Computed values

Cl1 Cu1 F3 Rb2 in Aea2; DFT-r2SCAN; electron m* (∥ a): 11 m0; conduction-band effective mass along b: 15 m0; effective mass of electrons along the crystallographic c axis: 41 m0
NaIn2CrCl6 in P21/c; r²SCAN+U+rVV10; conduction-band effective mass along b: 1.9 m0; electron m* (∥ a): 2.2 m0; out-of-plane (⊥ ab) electron effective mass m*: 14 m0
Ge1 O6 Os1 Sr1 in C2; DFT-r2SCAN; electron effective mass m_e* at 14° from c: 22 m0; conduction-band effective mass along b: 31 m0
Bi2 Ca1 K2 Mg1 in P-4m2; r²SCAN+rVV10; electron effective mass in the ab plane: 0.13 m0; effective mass of electrons along the crystallographic c axis: 0.17 m0
MnGe2O6 in C2/c; r²SCAN+U; m_e* (7° from [100]): 3.1 m0; conduction-band effective mass along b: 6.2 m0; effective electron mass at 7° to the ab-plane normal: 8.2 m0
K4Ba3PaO8 in C2/m; DFT-r2SCAN; electron effective mass at 9° from the normal to the bc plane: 0.71 m0; conduction-band effective mass along b: 8.2 m0; electron effective mass m_e* at 9° from c: 14 m0
KTlCr2O8 in P-3; DFT-r2SCAN; electron effective mass in the ab plane: 1.9 m0; effective mass of electrons along the crystallographic c axis: 5.3 m0
C7H6AgF3N2O2 in P-1; r²SCAN+rVV10; effective mass of electrons at an angle of 14° to [01−1]: 2.4 m0; effective mass of electrons at an angle of 8° to [011]: 8.2 m0; m_e* (⊥ bc): 13 m0
LiBaCuF6 in P312; DFT-r2SCAN; electron effective mass in the ab plane: 31 m0; effective mass of electrons along the crystallographic c axis: 32 m0
Mn3ClF5 in Cmmm; r²SCAN+U; conduction-band effective mass along b: 0.48 m0; electron m* (∥ a): 0.52 m0; effective mass of electrons along the crystallographic c axis: 0.53 m0
Bi2 Ge2 Te5 in R3m; r²SCAN+rVV10; electron effective mass in the ab plane: 0.26 m0; effective mass of electrons along the crystallographic c axis: 0.37 m0
In2 O6 Rb3 Tl1 in C2/m; DFT-r2SCAN; electron m* (∥ a): 0.30 m0; conduction-band effective mass along b: 0.31 m0; out-of-plane (⊥ ab) electron effective mass m*: 0.40 m0